First-principles data

(100)-oriented PdAu3In2 surface (C2/m, No. 12), 12.0 Å slab by r2SCAN meta-GGA => computed band gap E_g 0.00 eV
Sc3HfAl8 (Cm), neutral Hf-on-Sc antisite (next to 12 Al and 4 Sc), 36-atom cell by r2SCAN+D3(BJ)+SOC => electronic density of states near the Fermi level (within about 0.4 eV) 0.416 states/eV per atom